Calculated properties

r²SCAN+rVV10 gives the reaction O-H* + SiI4 → O-SiI3* + HI (first ligand exchange) on amorphous SiO2 with 4.1 OH per nm² (1.45 nm² cell) (remark: this method missed its lab check on barriers; one patch of a glass that a learned potential made) an activation energy from the adsorbed state of 1.21 eV, an energy of the activated complex with the isolated reactants taken as zero of 0.42 eV, an activation barrier for the reverse reaction, starting from the adsorbed products of 1.20 eV and an overall barrier E_b (biggest climb from any state to a downstream state, up to and including desorption) of 1.21 eV.
HSE06-D3(BJ)//r²SCAN+rVV10 gives the ligand transfer F* + BI3 → I* + BFI2, which hands I to a top Al atom (originally bonded to 3 O and 3 F) on fluorinated (0001)-oriented alpha-phase Al₂O₃, fluorine areal density 15.3×10¹⁴ cm⁻² (1.37 nm² slab cell) (remark: r2SCAN+rVV10 missed its lab check on barriers; a surface atom is also pulled from its site) an activation energy from the adsorbed state of 2.87 eV, a relative energy of the transition state, with the separated reactants as zero of 2.23 eV, a reverse activation barrier relative to the adsorbed products of 0.78 eV and a largest cumulative energy rise from any state to a later one on the reaction and desorption pathway of 2.87 eV.
r²SCAN+rVV10 gives the reaction N-H* + In(acac)3 → N-In(acac)2* + Hacac (first ligand exchange) on β-Si3N4(0001) with 6.0 NH2 and 6.0 NH per nm² (1.50 nm² cell) (remark: this method missed its lab check on barriers; a higher saddle may lie on the way; no saddle was found) an activation energy from the adsorbed state of 1.85 eV and an overall barrier E_b (biggest climb from any state to a downstream state, up to and including desorption) of 1.85 eV.
RPBE//r²SCAN+rVV10 gives the reaction H2(g) + CH3* → H* + CH4(g) (exchange with a surface group; the molecule's H atom bonds to the surface group's C atom, and the rest of the molecule stays on the surface) at a surface In atom on otherwise unpassivated InN(112̄0) surface (H* on an N next to the site, 1.40 nm² cell) (remark: not checked against measurements) an activation energy from the adsorbed state of 1.31 eV, a ΔE‡ measured from the infinitely separated reactants of 1.40 eV, an E_a,rev (from adsorbed products) of 1.39 eV and a max(E_j − E_i) over all states i and later states j of the reaction path, including the desorbed state of 1.40 eV.
rev-vdW-DF2//r²SCAN+rVV10 predicts that the etch step (*Si)(*SiH)Si(OH)2 + HF(g) → (*Si)SiF(OH)2 + *SiH2 (HF breaking the Si-Si chain bond; once the site has reacted with 1 H2O) on Si(110), with one H on each top Si atom (1.25 nm² cell) (remark: r2SCAN+rVV10 missed its lab check on barriers) has an activation energy from the adsorbed state of 1.57 eV, a transition-state energy minus the sum of the isolated reactant energies of 1.04 eV and an activation energy of the reverse reaction of 1.52 eV.
r²SCAN on r²SCAN+rVV10 geometries gives the reaction Si-C + CH3OH → Si-OCH3 + H-C of one molecule with one Si-C bond in amorphous SiBCN with 8% H (modelled as Si28B24N54C8H10) (mean over 3 typical bonds) (remark: barely checked against measurements; the glass is a bond-switching model; this glass's gap and easiest reactions may be those of defects; probably about 0.2 eV too low, to judge by coupled cluster on molecules; many such bonds gave no path; at some sites the attacked bond doesn't fully break; at some sites it includes the molecule's move from another atom, where it may react more easily) an activation energy relative to the molecule's lowest-energy state next to the bond of 4.24 eV.
HSE06-D3(BJ)//r²SCAN+rVV10 predicts that the etch step (*Ge)(*GeH)2Ge• + NF3(g) → (*Ge)(*GeH)2GeF + NF2(g) (the dangling bond taking F from NF3) on H-terminated Ge(110) (one H per surface Ge atom) (A_cell = 1.36 nm²) (remark: this method missed its lab check on barriers; semilocal DFT tends to lower or remove radicals' barriers) has an activation energy from the adsorbed state of 0.28 eV, a transition-state energy minus the sum of the isolated reactant energies of 0.16 eV, an E_a,rev (from adsorbed products) of 2.58 eV and a max(E_later − E_earlier) over all pairs of states on the reaction pathway, desorption included of 0.28 eV.
HSE06-D3(BJ)//r²SCAN+rVV10 predicts that the reaction OH* + MeOH → OMe* + H2O (surface group's replacement) on hydroxyl-covered (0001) face of hexagonal La₂O₃ with an areal density of 10.0 OH nm⁻² (in-plane supercell area 1.20 nm²) (remark: not checked against measurements; a higher saddle may lie on the way; the barrier may be largely the molecule's release from another site; the saddle covers only part of the step) has an activation energy from the adsorbed state of 0.69 eV, a ΔE‡ measured from the infinitely separated reactants of -0.39 eV, an E_a,rev (from adsorbed products) of 0.11 eV and a max(E_j − E_i) over all states i and later states j of the reaction path, including the desorbed state of 0.95 eV.